First-principles data

formula & system & method & remark & result \\
\hline
amorphous In-Ga-Zn-O (In:Ga:Zn = 1:3:2) & O atom (neighbours Ga at 1.87 Å (which has 5 O), Ga at 1.90 Å (4 O), Zn at 1.98 Å (4 O); 3.96 Å from the defect) at an O vacancy (charge +2; the missing O was bonded to 1 In, 1 Ga and 1 Zn; nearest metals In at 2.2 Å, Ga at 2.5 Å, Zn at 2.7 Å, Zn at 3.0 Å and Ga at 3.8 Å), convolved with a 1 eV broadening function, energies calibrated on the observed peak of ZnO & r2SCAN with half a core hole & not checked against measurements; a learned potential made the glass; includes a lasting rearrangement of the glass & cross section at the 1st of 4 maxima in the O K-edge NEXAFS spectrum 1.24 Mb; maximum cross-section σ$_{max}$ of O K-edge absorption peak 2 of 4 1.08 Mb; σ$_{abs}$ at the 3rd of 4 O K-edge peaks 0.69 Mb; O K-edge XAS peak cross-section (peak 4 of 4) 0.72 Mb \\
InGaZnO$_4$ in the amorphous phase & O atom (neighbours Ga at 1.83 Å (which has 4 O), Zn at 1.89 Å (4 O), Zn at 2.05 Å (5 O)), undefected host, quenched structure no. 6, broadening width 1 eV, energies corrected to reproduce the experimental peak in ZnO & r2SCAN with half a core hole & not checked against measurements; a learned potential made the glass & cross section at the 1st of 3 maxima in the O K-edge NEXAFS spectrum 0.98 Mb; maximum cross-section σ$_{max}$ of O K-edge absorption peak 2 of 3 1.10 Mb; σ$_{abs}$ at the 3rd of 3 O K-edge peaks 0.42 Mb \\
amorphous In-Ga-Zn-O (In:Ga:Zn = 4:1:1) & O atom (neighbours Ga at 1.96 Å (which has 4 O), Zn at 2.01 Å (4 O), In at 2.05 Å (4 O); 1.81 Å from the defect) at an O vacancy (charge +2; the missing O was bonded to 3 In and 1 Ga; nearest metals Ga at 1.6 Å, In at 2.1 Å, In at 2.5 Å, In at 2.8 Å and In at 3.3 Å), convolved with a 1 eV broadening function, energies calibrated on the observed peak of ZnO & r2SCAN with half a core hole & not checked against measurements; a learned potential made the glass & cross section at the 1st of 4 maxima in the O K-edge NEXAFS spectrum 1.06 Mb; maximum cross-section σ$_{max}$ of O K-edge absorption peak 2 of 4 0.78 Mb; σ$_{abs}$ at the 3rd of 4 O K-edge peaks 0.56 Mb; O K-edge XAS peak cross-section (peak 4 of 4) 0.63 Mb \\
amorphous In-Ga-Zn oxide (In:Ga:Zn = 1:3:6) & O atom (neighbours Ga at 1.82 Å (which has 4 O), Ga at 1.84 Å (4 O), Zn at 2.12 Å (4 O); 2.24 Å from the defect) at an O vacancy (charge +2; the missing O was bonded to 1 Ga and 3 Zn; nearest metals Zn at 1.9 Å, Zn at 2.4 Å, Ga at 2.8 Å, Zn at 3.0 Å and Zn at 3.1 Å), 1 eV broadening, energy scale calibrated to ZnO's measured peak & r2SCAN with a full core hole & not checked against measurements; a learned potential made the glass & cross section at the 1st of 3 maxima in the O K-edge NEXAFS spectrum 0.95 Mb; maximum cross-section σ$_{max}$ of O K-edge absorption peak 2 of 3 0.94 Mb; σ$_{abs}$ at the 3rd of 3 O K-edge peaks 0.92 Mb \\
amorphous In-Ga-Zn-O (In:Ga:Zn = 5:1:3) & mean spectrum of 32 random O atoms, defect-free, 1 eV broadening, energy axis calibrated against the measured ZnO peak & r2SCAN with half a core hole & not checked against measurements; a learned potential made the glass & cross section at the 1st of 2 maxima in the O K-edge NEXAFS spectrum 0.92 Mb; maximum cross-section σ$_{max}$ of O K-edge absorption peak 2 of 2 0.88 Mb \\
amorphous In-Ga-Zn-O (In:Ga:Zn = 2:2:1) & O atom (neighbours Ga at 1.85 Å (which has 4 O), In at 2.09 Å (6 O), In at 2.11 Å (6 O)), undefected host, quenched structure no. 4, broadening width 1 eV, energies corrected to reproduce the experimental peak in ZnO & r2SCAN with a full core hole & not checked against measurements; a learned potential made the glass & cross section at the 1st of 5 maxima in the O K-edge NEXAFS spectrum 1.10 Mb; maximum cross-section σ$_{max}$ of O K-edge absorption peak 2 of 5 0.89 Mb; σ$_{abs}$ at the 3rd of 5 O K-edge peaks 0.82 Mb; O K-edge XAS peak cross-section (peak 4 of 5) 0.39 Mb; O K-edge XAS peak cross-section (peak 5 of 5) 0.35 Mb \\
amorphous In-Ga-Zn-O (In:Ga:Zn = 3:1:1) & O atom (of a hydroxyl; neighbours Ga at 1.94 Å (which has 4 O), Zn at 2.06 Å (4 O); H at 0.972 Å; 0.97 Å from the defect) at interstitial H (charge +1; as a hydroxyl; nearest metals Ga at 2.4 Å, Zn at 2.7 Å, Zn at 2.8 Å, Zn at 2.9 Å and Ga at 3.0 Å), convolved with a 1 eV broadening function, energies calibrated on the observed peak of ZnO & r2SCAN with a full core hole & not checked against measurements; a learned potential made the glass & cross section at the 1st of 3 maxima in the O K-edge NEXAFS spectrum 1.28 Mb; maximum cross-section σ$_{max}$ of O K-edge absorption peak 2 of 3 1.35 Mb; σ$_{abs}$ at the 3rd of 3 O K-edge peaks 0.56 Mb \\
amorphous In-Ga-Zn-O (In:Ga:Zn = 1:1:4) & O atom (neighbours Zn at 1.90 Å (which has 3 O), Ga at 1.93 Å (5 O), In at 2.16 Å (4 O); 2.15 Å from the defect) at an O vacancy (charge +2; the missing O was bonded to 1 In and 3 Zn; nearest metals In at 1.6 Å, Zn at 2.5 Å, Zn at 2.5 Å, Zn at 2.7 Å and Ga at 3.0 Å), convolved with a 1 eV broadening function, energies calibrated on the observed peak of ZnO & r2SCAN with half a core hole & not checked against measurements; a learned potential made the glass & cross section at the 1st of 5 maxima in the O K-edge NEXAFS spectrum 1.07 Mb; maximum cross-section σ$_{max}$ of O K-edge absorption peak 2 of 5 0.82 Mb; σ$_{abs}$ at the 3rd of 5 O K-edge peaks 0.86 Mb; O K-edge XAS peak cross-section (peak 4 of 5) 0.63 Mb; O K-edge XAS peak cross-section (peak 5 of 5) 0.66 Mb \\
amorphous In-Zn-O with In:Zn = 1:3 & O atom (neighbours Zn at 2.02 Å (which has 4 O), Zn at 2.03 Å (4 O), Zn at 2.08 Å (4 O), In at 2.17 Å (6 O)), undefected host, quenched structure no. 4, broadening width 1 eV, energies corrected to reproduce the experimental peak in ZnO & r2SCAN with a full core hole & not checked against measurements; a learned potential made the glass & cross section at the 1st of 3 maxima in the O K-edge NEXAFS spectrum 1.38 Mb; maximum cross-section σ$_{max}$ of O K-edge absorption peak 2 of 3 0.65 Mb; σ$_{abs}$ at the 3rd of 3 O K-edge peaks 0.42 Mb \\
amorphous In-Ga-Zn oxide (In:Ga:Zn = 5:1:6) & O atom (of a hydroxyl; neighbours Zn at 2.09 Å (which has 4 O), In at 2.32 Å (6 O), In at 2.39 Å (5 O); H at 0.968 Å; 0.97 Å from the defect) at interstitial H (charge +1; as a hydroxyl; nearest metals Zn at 2.6 Å, In at 2.7 Å, In at 2.7 Å, In at 2.9 Å and Zn at 2.9 Å), 1 eV broadening, energy scale calibrated to ZnO's measured peak & r2SCAN with half a core hole & not checked against measurements; a learned potential made the glass & cross section at the 1st of 3 maxima in the O K-edge NEXAFS spectrum 1.14 Mb; maximum cross-section σ$_{max}$ of O K-edge absorption peak 2 of 3 0.87 Mb; σ$_{abs}$ at the 3rd of 3 O K-edge peaks 0.87 Mb \\
amorphous In-Ga-Zn-O (In:Ga:Zn = 3:1:2) & O atom (neighbours Ga at 1.96 Å (which has 5 O), In at 2.04 Å (5 O), In at 2.20 Å (5 O), In at 2.24 Å (6 O)), defect-free, quenched sample 4, rearranged to a lower-energy structure, broadened by 1 eV, energy axis aligned to the experimental ZnO peak & r2SCAN with a full core hole & not checked against measurements; a learned potential made the glass & cross section at the 1st of 2 maxima in the O K-edge NEXAFS spectrum 0.98 Mb; maximum cross-section σ$_{max}$ of O K-edge absorption peak 2 of 2 0.78 Mb \\
amorphous In-Ga-Zn-O (In:Ga:Zn = 1:2:1) & O atom (neighbours Ga at 1.86 Å (which has 3 O), Ga at 1.89 Å (5 O), Zn at 1.93 Å (4 O); 2.48 Å from the defect) at an O vacancy (charge 0; the missing O was bonded to 2 Ga and 1 Zn; nearest metals Ga at 1.5 Å, Ga at 1.6 Å, Zn at 2.1 Å, Zn at 3.4 Å and Ga at 3.5 Å), convolved with a 1 eV broadening function, energies calibrated on the observed peak of ZnO & r2SCAN with a full core hole & not checked against measurements; a learned potential made the glass & cross section at the 1st of 3 maxima in the O K-edge NEXAFS spectrum 0.96 Mb; maximum cross-section σ$_{max}$ of O K-edge absorption peak 2 of 3 0.84 Mb; σ$_{abs}$ at the 3rd of 3 O K-edge peaks 0.56 Mb \\
amorphous In-Ga-Zn-O (In:Ga:Zn = 10:1:1) & O atom (neighbours Ga at 1.83 Å (which has 4 O), In at 2.11 Å (5 O), In at 2.14 Å (6 O)), undefected host, quenched structure no. 4, broadening width 1 eV, energies corrected to reproduce the experimental peak in ZnO & LAK with a full core hole on r2SCAN geometries & not checked against measurements; a learned potential made the glass & cross section at the 1st of 3 maxima in the O K-edge NEXAFS spectrum 1.04 Mb; maximum cross-section σ$_{max}$ of O K-edge absorption peak 2 of 3 0.70 Mb; σ$_{abs}$ at the 3rd of 3 O K-edge peaks 0.67 Mb \\
amorphous In-Zn-O with In:Zn = 1:1 & O atom (neighbours Zn at 1.92 Å (which has 4 O), Zn at 2.02 Å (4 O), In at 2.13 Å (6 O), Zn at 2.45 Å (5 O); 2.28 Å from the defect) at an O vacancy (charge 0; the missing O was bonded to 1 In and 3 Zn; nearest metals In at 1.5 Å, Zn at 1.7 Å, Zn at 2.4 Å, Zn at 2.4 Å and In at 3.4 Å), convolved with a 1 eV broadening function, energies calibrated on the observed peak of ZnO & LAK with a full core hole on r2SCAN geometries & not checked against measurements; a learned potential made the glass & cross section at the 1st of 3 maxima in the O K-edge NEXAFS spectrum 1.07 Mb; maximum cross-section σ$_{max}$ of O K-edge absorption peak 2 of 3 0.70 Mb; σ$_{abs}$ at the 3rd of 3 O K-edge peaks 0.39 Mb \\
amorphous In-Ga oxide (In:Ga = 1:1) & O atom (neighbours In at 2.02 Å (which has 4 O), In at 2.06 Å (5 O), In at 2.16 Å (6 O)), defect-free, quenched sample 1, 1 eV broadening, energy scale calibrated to ZnO's measured peak & LAK with a full core hole on r2SCAN geometries & not checked against measurements; a learned potential made the glass & cross section at the 1st of 3 maxima in the O K-edge NEXAFS spectrum 0.90 Mb; maximum cross-section σ$_{max}$ of O K-edge absorption peak 2 of 3 0.69 Mb; σ$_{abs}$ at the 3rd of 3 O K-edge peaks 0.60 Mb \\
Ga$_2$O$_3$ in the amorphous phase & O atom (neighbours Ga at 1.86 Å (which has 5 O), Ga at 1.89 Å (4 O), Ga at 1.91 Å (5 O); 2.31 Å from the defect) at an O vacancy (charge +2; the missing O was bonded to 4 Ga; nearest metals Ga at 1.9 Å, Ga at 2.1 Å, Ga at 2.4 Å, Ga at 2.6 Å and Ga at 3.1 Å), convolved with a 1 eV broadening function, energies calibrated on the observed peak of ZnO & r2SCAN with a full core hole & not checked against measurements; a learned potential made the glass & cross section at the 1st of 2 maxima in the O K-edge NEXAFS spectrum 1.40 Mb; maximum cross-section σ$_{max}$ of O K-edge absorption peak 2 of 2 0.85 Mb \\
amorphous In-Ga-Zn-O (In:Ga:Zn = 1:1:2) & O atom (neighbours Ga at 1.87 Å (which has 4 O), Zn at 1.99 Å (3 O), Zn at 2.14 Å (4 O), In at 2.17 Å (6 O)), undefected host, quenched structure no. 2, broadening width 1 eV, energies corrected to reproduce the experimental peak in ZnO & r2SCAN with half a core hole & not checked against measurements; a learned potential made the glass & cross section at the 1st of 2 maxima in the O K-edge NEXAFS spectrum 1.04 Mb; maximum cross-section σ$_{max}$ of O K-edge absorption peak 2 of 2 1.26 Mb \\
amorphous In-Ga-Zn-O (In:Ga:Zn = 2:1:2) & O atom (neighbours Ga at 1.87 Å (which has 4 O), Ga at 1.98 Å (5 O), Zn at 2.05 Å (5 O)), undefected host, quenched structure no. 2, broadening width 1 eV, energies corrected to reproduce the experimental peak in ZnO & LAK with a full core hole on r2SCAN geometries & not checked against measurements; a learned potential made the glass & cross section at the 1st of 2 maxima in the O K-edge NEXAFS spectrum 1.53 Mb; maximum cross-section σ$_{max}$ of O K-edge absorption peak 2 of 2 0.49 Mb \\